Computed values

With r²SCAN+U+rVV10, we obtain for Na6MnBr6Cl2 (Fm-3m) an E_f of -1.76 eV atom⁻¹. With r²SCAN+rVV10, we obtain for Cs2PuI6 (Fm-3m) an E_f of -1.47 eV atom⁻¹. With r2SCAN meta-GGA, we obtain for SrZnAl (Cmce) an E_f of -0.24 eV atom⁻¹. With r2SCAN meta-GGA, we obtain for ZrTaMn4 (R3m) an E_f of -0.06 eV atom⁻¹.